DFT results

- wurtzite Al0.75Sc0.25N doped with 4.17% Gd on the cation sites, zero pressure, single Al34Sc12Gd2N48 SQS realization, lowest switching path found with all atoms free to move independently, 48 f.u.: DFT (r2SCAN) (remark: not checked against measurements) transition-state energy for polarization switching, relative to the initial polar state 69.3 meV per formula unit
- polar orthorhombic (Pca21) ZrO2 with Pb on 3.12% of the cation sites and compensating vacancies on 1.56% of the O sites, stress-free, one quasi-random Zr31PbO63 cell, uniform polarization reversal with oxygen crossing the cation planes, through Pbcm: r2SCAN+rVV10 (remark: not checked against measurements) transition-state energy for polarization switching, relative to the initial polar state 123.3 meV per formula unit, energy offset of the reversed-polarization state from the starting state, without dopant migration 0.0 meV per formula unit, P_s along c (ΔP/2) 64.7 μC/cm2